Calculated properties

compound  space group  system  theory  result  expt.
K₂MgZnF₆  Fm-3m  V_K (q = 0), 30-site supercell, all Δμ = 0 relative to the elemental phases  MACE-MPA-0 (machine-learned potential)  defect formation energy 5.04 eV  -
W3Ge2Si4  I4/mmm  neutral Si vacancy (next to 4 Ge, 1 Si and 5 W), 36-atom cell  GGA-PBE  mean outward shift of the defect site's first shell of neighbours -0.042 Å; largest shift of a host atom 0.235 Å  -
ordered HfSe₀.₇₅S₁.₂₅  Cm  2D sheet, number of layers: 3  PBE+D3(BJ)  calculated band gap 0.71 eV  -
Sn₂SiGeO₈  Immm  -  MS2  calculated band gap 1.94 eV  -
W3MoSe8  P-6m2  neutral Se vacancy (site 1 of 4), 36-atom cell  HSE06@PBE  calculated widest gap near the Fermi level 1.206 eV; calculated gap between filled and empty levels 1.206 eV  -
BiSb₃Se₆  Cm  Oᵢ (q = 0), 30-site supercell, all Δμ = 0 relative to the elemental phases  PBE+D3(BJ)  defect formation energy -0.40 eV  -
β-NiS  -  -  GGA-PBEsol  lattice constant a 9.409 Å; lattice constant c 3.094 Å; density 5.718 g/cm³; mean distance to the nearest neighbour 2.210 Å; shortest distance between two atoms 2.210 Å  a = 9.616, c = 3.152 Å (millerite), density 5.5 g/cm³ (millerite, given as specific gravity)
Zr₂TaC₂N  I4/mmm  V_N (q = 0), supercell of 30 atoms  AM05  density of states within about 0.4 eV of the Fermi level 0.274 states/eV per atom  -